Calculated properties

gaseous TiCp(NMe2)3⁺ (doublet, cation of: (cyclopentadienyl)tris(dimethylamido)titanium) was studied in ωB97X-D3(BJ), where its minimum Hirshfeld-partitioned net spin population of an N(CH₃)₂ ligand equals 0.03 and its highest Hirshfeld fragment spin population among the dimethylamido ligands equals 0.89. gaseous HfH(NMe2)3⁻ (doublet, anion of: tris(dimethylamido)hydridohafnium) was studied in ωB97X-D3(BJ) (remark: more diffuse functions might bind the anion more; the ion is at best metastable), where its minimum Hirshfeld-partitioned net spin population of an N(CH₃)₂ ligand equals 0.04 and its highest Hirshfeld fragment spin population among the dimethylamido ligands equals 0.16. gaseous HfF2(NMe2)2⁺ (doublet, cation of: bis(dimethylamido)difluorohafnium) was studied in ωB97X-D3(BJ), where its minimum Hirshfeld-partitioned net spin population of an N(CH₃)₂ ligand equals 0.17 and its highest Hirshfeld fragment spin population among the dimethylamido ligands equals 0.86. gaseous SiCl(NMe2)2 (name: chlorobis(dimethylamido)silicon) was studied in ωB97X-D3(BJ), where its minimum Hirshfeld-partitioned net spin population of an N(CH₃)₂ ligand equals 0.10 and its highest Hirshfeld fragment spin population among the dimethylamido ligands equals 0.14. Within ωB97X-D3(BJ), gaseous SiEt(NMe2)3⁺ (doublet, cation of: tris(dimethylamino)(ethyl)silane) is found to have a minimum Hirshfeld-partitioned net spin population of an N(CH₃)₂ ligand of 0.00 and a highest Hirshfeld fragment spin population among the dimethylamido ligands of 0.55. Within ωB97X-D3(BJ), gaseous InH(NMe2)2⁻ (doublet, anion of: bis(dimethylamido)hydridoindium) is found to have a minimum Hirshfeld-partitioned net spin population of an N(CH₃)₂ ligand of 0.08 and a highest Hirshfeld fragment spin population among the dimethylamido ligands of 0.11. gaseous GaCl(NMe2)2⁺ (doublet, cation of: chlorobis(dimethylamido)gallium) was studied in ωB97X-D3(BJ), where its minimum Hirshfeld-partitioned net spin population of an N(CH₃)₂ ligand equals 0.03 and its highest Hirshfeld fragment spin population among the dimethylamido ligands equals 0.95. Within ωB97X-D3(BJ), gaseous Zr(NH2)2(NMe2)2⁺ (doublet, cation of: diamidobis(dimethylamido)zirconium) is found to have a minimum Hirshfeld-partitioned net spin population of an N(CH₃)₂ ligand of 0.08 and a highest Hirshfeld fragment spin population among the dimethylamido ligands of 0.92.